HSE06 run on Ir on Mo's site in free-standing monolayer 2H-MoS2 (remark: a hybrid suits the metal reservoir poorly; not checked against measurements) finished: E_f (q = 0, fcc Ir and bcc Mo references) = 4.28 eV
HSE06 run on selenium vacancy in an isolated 2H-phase WSe2 monolayer stretched biaxially by 4% (remark: not checked against measurements) finished: ΔHf (neutral, Δμ_Se = 0, bulk Se reference) = 3.65 eV, zero-charge formation energy in W-rich growth conditions = 2.75 eV, zero-charge formation energy in Se-rich growth conditions = 3.65 eV